First-principles data

When an O atom (neighbours Zn at 1.88 Å (which has 4 O), Zn at 1.92 Å (4 O), Zn at 1.98 Å (4 O), Zn at 2.14 Å (5 O); 3.51 Å from the defect) at an O vacancy (charge 0; the missing O was bonded to 1 In, 1 Ga and 2 Zn; nearest metals Zn at 1.7 Å, Zn at 1.7 Å, Ga at 1.7 Å, In at 2.4 Å and In at 3.4 Å) in amorphous InGaZnO4 (cooled at 270 K/ps) (1 eV broadening, energy scale calibrated to ZnO's measured peak) is calculated with r2SCAN with a full core hole (remark: not checked against measurements; a learned potential made the glass; includes a lasting rearrangement of the glass), the O K-edge absorption cross section at the 1st of 3 peaks is 1.13 Mb, the σ_peak (O K-edge, 2nd of 3 peaks) is 0.80 Mb and the O K-edge XANES intensity at the top of peak 3 of 3 (as a cross section) is 0.46 Mb.
We ran r2SCAN with a full core hole on an O atom (neighbours Zn at 1.95 Å (which has 4 O), Zn at 2.01 Å (4 O), In at 2.04 Å (4 O), Zn at 2.34 Å (5 O); 3.06 Å from the defect) at an O vacancy (charge 0; the missing O was bonded to 3 In and 1 Zn; nearest metals Zn at 1.7 Å, In at 2.1 Å, In at 2.1 Å, In at 2.6 Å and In at 3.5 Å) in a-In–Ga–Zn–O with cation ratio In:Ga:Zn = 2:1:1 (broadened by 1 eV, energy scale aligned to the experimental peak of ZnO) (remark: not checked against measurements; a learned potential made the glass) and found that its O K-edge absorption cross section at the 1st of 3 peaks is 1.12 Mb, its σ_peak (O K-edge, 2nd of 3 peaks) is 0.69 Mb and its O K-edge XANES intensity at the top of peak 3 of 3 (as a cross section) is 0.59 Mb.
We ran r2SCAN with half a core hole on an O atom (neighbours Zn at 1.98 Å (which has 4 O), Zn at 1.99 Å (4 O), In at 2.12 Å (6 O), In at 2.38 Å (6 O)) in amorphous In-Zn-O with In:Zn = 1:1 (defect-free, melt-quenched sample 3, broadened by 1 eV, energy scale aligned to the experimental peak of ZnO) (remark: not checked against measurements; a learned potential made the glass) and found that its O K-edge absorption cross section at the 1st of 2 peaks is 1.32 Mb and its σ_peak (O K-edge, 2nd of 2 peaks) is 0.86 Mb.
We ran r2SCAN with half a core hole on an O atom (neighbours Ga at 1.87 Å (which has 4 O), Ga at 1.91 Å (6 O), In at 2.06 Å (6 O)) in amorphous In-Ga-O with In:Ga = 1:1 (defect-free, melt-quenched sample 3, broadened by 1 eV, energy scale aligned to the experimental peak of ZnO) (remark: not checked against measurements; a learned potential made the glass) and found that its O K-edge absorption cross section at the 1st of 3 peaks is 1.04 Mb, its σ_peak (O K-edge, 2nd of 3 peaks) is 0.83 Mb and its O K-edge XANES intensity at the top of peak 3 of 3 (as a cross section) is 0.96 Mb.
We ran r2SCAN with half a core hole on an O atom (neighbours Ga at 2.05 Å (which has 5 O), In at 2.11 Å (5 O), In at 2.24 Å (6 O), In at 2.29 Å (6 O)) in a-In–Ga–Zn–O with cation ratio In:Ga:Zn = 4:1:1 (defect-free, melt-quenched sample 1, broadened by 1 eV, energy scale aligned to the experimental peak of ZnO) (remark: not checked against measurements; a learned potential made the glass) and found that its O K-edge absorption cross section at the 1st of 3 peaks is 1.05 Mb, its σ_peak (O K-edge, 2nd of 3 peaks) is 1.00 Mb and its O K-edge XANES intensity at the top of peak 3 of 3 (as a cross section) is 0.95 Mb.
We ran r2SCAN with a full core hole on an O atom (neighbours Ga at 1.87 Å (which has 4 O), Zn at 1.99 Å (4 O), In at 2.14 Å (6 O), In at 2.54 Å (6 O)) in amorphous In-Ga-Zn oxide (In:Ga:Zn = 3:1:1) (defect-free, quenched sample 3, 1 eV broadening, energy scale calibrated to ZnO's measured peak) (remark: not checked against measurements; a learned potential made the glass) and found that its O K-edge absorption cross section at the 1st of 3 peaks is 1.08 Mb, its σ_peak (O K-edge, 2nd of 3 peaks) is 0.85 Mb and its O K-edge XANES intensity at the top of peak 3 of 3 (as a cross section) is 0.54 Mb.
We ran LAK with a full core hole on r2SCAN geometries on an O atom (neighbours Zn at 1.80 Å (which has 3 O), In at 2.07 Å (6 O), In at 2.14 Å (6 O)) in a-In–Ga–Zn–O with cation ratio In:Ga:Zn = 4:2:3 (defect-free, melt-quenched sample 1, broadened by 1 eV, energy scale aligned to the experimental peak of ZnO) (remark: not checked against measurements; a learned potential made the glass) and found that its O K-edge absorption cross section at the 1st of 3 peaks is 1.22 Mb, its σ_peak (O K-edge, 2nd of 3 peaks) is 0.55 Mb and its O K-edge XANES intensity at the top of peak 3 of 3 (as a cross section) is 0.56 Mb.
When an O atom (neighbours Ga at 1.83 Å (which has 4 O), Zn at 2.08 Å (4 O), In at 2.18 Å (6 O), In at 2.35 Å (6 O)) in a-In–Ga–Zn–O with cation ratio In:Ga:Zn = 3:1:2 (defect-free melt-quenched model 2, after rearrangement to a lower-energy configuration, 1 eV broadening, energies calibrated against the measured peak of ZnO) is calculated with LAK with a full core hole on r2SCAN geometries (remark: not checked against measurements; a learned potential made the glass), the O K-edge absorption cross section at the 1st of 2 peaks is 1.19 Mb and the σ_peak (O K-edge, 2nd of 2 peaks) is 0.70 Mb.
We ran LAK with a full core hole on r2SCAN geometries on an O atom (of a hydroxyl; neighbours Zn at 1.98 Å (which has 4 O), In at 2.19 Å (5 O), In at 2.53 Å (6 O); H at 0.970 Å; 0.97 Å from the defect) at interstitial H (charge +1; as a hydroxyl; nearest metals Zn at 2.3 Å, In at 2.6 Å, In at 2.8 Å, Ga at 2.8 Å and Zn at 3.3 Å) in a-In–Ga–Zn–O with cation ratio In:Ga:Zn = 1:1:2 (broadened by 1 eV, energy scale aligned to the experimental peak of ZnO) (remark: not checked against measurements; a learned potential made the glass) and found that its O K-edge absorption cross section at the 1st of 3 peaks is 1.61 Mb, its σ_peak (O K-edge, 2nd of 3 peaks) is 0.74 Mb and its O K-edge XANES intensity at the top of peak 3 of 3 (as a cross section) is 0.51 Mb.
When an O atom (of a hydroxyl; neighbours Zn at 2.02 Å (which has 4 O), In at 2.23 Å (6 O), In at 2.50 Å (6 O); H at 0.993 Å; 0.99 Å from the defect) at interstitial H (charge +1; as a hydroxyl; nearest metals Zn at 2.1 Å, Zn at 2.4 Å, In at 2.6 Å, In at 2.7 Å and Zn at 2.7 Å) in amorphous In-Zn-O with In:Zn = 1:3 (broadened by 1 eV, energy scale aligned to the experimental peak of ZnO) is calculated with LAK with a full core hole on r2SCAN geometries (remark: not checked against measurements; a learned potential made the glass; includes a lasting rearrangement of the glass), the O K-edge absorption cross section at the 1st of 4 peaks is 0.80 Mb, the σ_peak (O K-edge, 2nd of 4 peaks) is 0.98 Mb, the O K-edge XANES intensity at the top of peak 3 of 4 (as a cross section) is 1.08 Mb and the absolute height of the 4th of 4 oxygen K-edge XAS peaks is 0.51 Mb.
When an O atom (neighbours Ga at 1.85 Å (which has 4 O), Zn at 1.99 Å (5 O), In at 2.19 Å (6 O)) in a-In–Ga–Zn–O with cation ratio In:Ga:Zn = 2:1:2 (defect-free, melt-quenched sample 3, broadened by 1 eV, energy scale aligned to the experimental peak of ZnO) is calculated with r2SCAN with a full core hole (remark: not checked against measurements; a learned potential made the glass), the O K-edge absorption cross section at the 1st of 3 peaks is 1.11 Mb, the σ_peak (O K-edge, 2nd of 3 peaks) is 0.63 Mb and the O K-edge XANES intensity at the top of peak 3 of 3 (as a cross section) is 0.39 Mb.
When an O atom (neighbours Zn at 1.94 Å (which has 4 O), Zn at 1.95 Å (4 O), Zn at 2.01 Å (4 O), Zn at 2.02 Å (3 O); 2.6 Å from the defect) at an O vacancy (charge 0; the missing O was bonded to 1 In and 3 Zn; nearest metals Zn at 1.5 Å, Zn at 1.7 Å, In at 1.9 Å, Zn at 2.5 Å and Zn at 3.6 Å) in a-In–Ga–Zn–O with cation ratio In:Ga:Zn = 1:1:4 (broadened by 1 eV, energy scale aligned to the experimental peak of ZnO) is calculated with r2SCAN with half a core hole (remark: not checked against measurements; a learned potential made the glass), the O K-edge XANES peak cross-section (only peak) is 1.31 Mb.
When an O atom (neighbours Ga at 1.87 Å (which has 4 O), Zn at 1.98 Å (4 O), In at 2.14 Å (5 O), Zn at 2.31 Å (4 O)) in amorphous In-Ga-Zn oxide (In:Ga:Zn = 5:1:3) (defect-free, quenched sample 4, 1 eV broadening, energy scale calibrated to ZnO's measured peak) is calculated with LAK with a full core hole on r2SCAN geometries (remark: not checked against measurements; a learned potential made the glass), the O K-edge absorption cross section at the 1st of 2 peaks is 1.29 Mb and the σ_peak (O K-edge, 2nd of 2 peaks) is 0.39 Mb.